Within r²SCAN, CuInGeSe$_{4}$ (I$\bar{4}$) (-2% biaxial strain in the (001) plane) is found to have a lattice parameter a of 5.688 Å, a c-axis lattice parameter of 10.95 Å, a density of 5.314 g/cc, an average nearest-neighbor distance of 2.422 Å, a shortest Se nearest-neighbour distance of 2.388 Å and a longest Se–neighbour distance in the first coordination sphere of 2.605 Å.
Within PBEsol, AuIn$_{2}$Sn$_{2}$Sb (R3m) (+1.2% biaxial strain in the (0001) plane) is found to have an atomic volume of 27.2 Å³/atom.
Within LDA, Zr$_{3}$Si$_{5}$C$_{8}$ (P3m1) (+2% uniaxial strain along [0001], other dimensions held) is found to have an orientationally averaged effective hole mass (harmonic average) of 0.350 m_e.
Within r²SCAN, Sc$_{3}$InGa$_{2}$N$_{6}$ (P3m1) (-3.6% biaxial strain in the (0001) plane, other dimensions held) is found to have a static dielectric constant κ of 31.8.
Within PET-OMat-S (machine-learned potential), ordered Sn$_{0.5}$Ge$_{0.25}$Si$_{0.25}$O$_{2}$ (I$\bar{4}$) (-0.75% biaxial strain in the (100) plane) is found to have an E(ε) − E(0) of 0.821 meV/atom and a half-trace of the in-plane stress tensor (compression negative) of -1.729 GPa.
WMoP2I2 (Pmc21) (at 4 GPa) was studied in r2SCAN+rVV10, where its density of states within about 0.4 eV of the Fermi energy equals 0.536 states/eV per atom.
RhIr3O8 (Cmmm) was studied in MACE-MPA-0 (machine-learned potential), where its wavenumber of the lowest-lying optical phonon at the Brillouin zone centre (negative if imaginary) equals 122.6 cm⁻¹.
Within PET-OMat-S (machine-learned potential), CoPd$_{2}$Fe (P2/m) is found to have an atomic volume of 13.6 Å³/atom.
A sheet of InSe was studied in PBE0@PBE, where its E$_{vac}$ − E$_{CBM}$ equals 4.05 eV.
NaNbSeS (P$\bar{6}$m2) (-1.5% uniaxial strain along [0001]) was studied in LDA, where its ⟨ε$_{⊥}$⟩ equals 0.314 %.
Within LDA, WSeTe (P$\bar{6}$m2) (+0.75% biaxial strain in the (0001) plane) is found to have a theoretical VBM–CBM gap of 0.64 eV.
In$_{4}$P$_{3}$Cl$_{3}$ (Cm) was studied in PBEsol, where its formation energy equals -0.49 eV per atom.
Within GFN1-xTB (tight binding), Sn2PbSi5 (Pm) (remark: without LO-TO splitting) is found to have an ω$_{max}$(Γ) of 478 cm⁻¹.
Within rev-vdW-DF2, ordered Sn$_{0.5}$Ge$_{0.5}$Se (Pmn2$_{1}$) (+0.8% biaxial strain in the (010) plane) is found to have an orientationally averaged effective hole mass (harmonic average) of 0.241 m_e, an E(ε) − E(0) of 0.738 meV/atom and a half-trace of the in-plane stress tensor (compression negative) of 0.650 GPa.
KEuHfWO6 (F-43m) was studied in PBEsol, where its density equals 8.356 g/cc, its average nearest-neighbor distance equals 2.137 Å, its lattice parameter a equals 8.022 Å and its average of the 12 shortest interatomic distances from the K site equals 2.837 Å.
Within LDA, wurtzite gallium mononitride (P6$_{3}$mc) is found to have an elastic-constant Debye temperature T$_{D}$ of 624.9 K. When it is measured, the Debye temperature is 608 K.
W2CO (P-6m2) was studied in PBE, where its atomic volume equals 11.0 Å³/atom.
lithium monosilicide (Fd$\bar{3}$m) was studied in AM05, where its density of states within about 0.2 eV of the Fermi energy equals 0.425 states/eV per atom.
Within r2SCAN+rVV10, SbNbSe$_{4}$ (P$\bar{6}$m2) (remark: doubtful: it includes the strain energy of another functional's geometry) is found to have a formation energy of -0.42 eV per atom.
Within PBE, gamma′-Fe$_{4}$C (-1.5% uniaxial strain along [111]) is found to have an atomic volume of 10.8 Å³/atom.
Within PBEsol, KLaZr$_{2}$O$_{6}$ (I$\bar{4}$2m) (-3.6% biaxial strain in the (001) plane) is found to have a theoretical lowest direct band-gap energy E$_{dir}$ of 3.981 eV.
Within HSE03, GeSi3 (P3m1) (at 1.5 GPa) is found to have a theoretical VBM–CBM gap of 0.56 eV.
Within PBE+D3(BJ), ordered InTe$_{0.5}$Se$_{0.5}$ (Cm) (-2.4% uniaxial strain along [100]) is found to have a theoretical VBM–CBM gap of 0.34 eV.
Lu$_{2}$Si$_{3}$N$_{4}$O$_{3}$ (P$\bar{4}$2$_{1}$m) was studied in PBE, where its elastic stiffness c13 equals 75.19 GPa, its elastic stiffness c33 equals 279.5 GPa, its elastic stiffness c44 equals 71.74 GPa, its Poisson's ratio ν$_{H}$ in the Hill approximation equals 0.259, its longitudinal sound speed in the polycrystalline material equals 6.596 km s⁻¹ and its transverse wave speed c$_{T}$ in a polycrystalline solid equals 3.762 km s⁻¹.
Within MACE-MPA-0 (machine-learned potential), CsCl-type AlRh is found to have an atomic volume of 13.5 Å³/atom.
chalcopyrite MgSiN2 (I-42d) (+1% uniaxial strain along [001]) was studied in revPBE (remark: doubtful: the differences between the cells may be largely numerical noise or rounding), where its electron effective mass m* equals 0.42 m_e.
Within LDA, KRbCu2O3 (R-3m) (at 3 GPa) is found to have a density of states within about 0.2 eV of the Fermi energy of 0.509 states/eV per atom.
Within rev-vdW-DF2, Cr2OSeCl2 (Pmm2) is found to have a largest local spin magnetic moment μ$_{spin}$ of 3.050 Bohr magnetons.
cadmium dibromide (P$\bar{3}$m1) was studied in SevenNet-l3i5+D3(BJ) (machine-learned potential), where its formation energy equals -1.07 eV per atom. When CdBr2 (R-3m) is measured, the formation enthalpy is -314.6 kJ/mol (298 K).
Within r²SCAN, Ru$_{2}$Pt (C2/m) (+2.25% shear strain between [001] and [010]) is found to have a density of states within about 0.2 eV of the Fermi energy of 0.916 states/eV per atom, an E(ε) − E(0) of 3.016 meV/atom and a shearing stress of 3.050 GPa.
Within PBE, ordered Mo$_{0.5}$W$_{0.5}$O$_{3}$ (P4/mmm) (+1% biaxial strain in the (001) plane) is found to have a lattice parameter a of 5.466 Å, a c-axis lattice parameter of 3.821 Å, a density of 5.466 g/cc, an average nearest-neighbor distance of 1.920 Å, a shortest O nearest-neighbour distance of 1.910 Å and a longest O–neighbour distance in the first coordination sphere of 1.936 Å.
GaBN$_{2}$ (P3m1) was studied in LDA, where its orientationally averaged effective hole mass (harmonic average) equals 0.731 m_e.